crystal	space group	method	result
Ca₃AsTaO₇	I4mm, #107	LDA	DOS near E_F (about ±0.4 eV) 0.053 states/eV per atom
PrV₄P₁₂	Immm, #71	PBE	lattice constant a 8.203 angstrom; lattice parameter b 8.304 angstrom; c 8.345 angstrom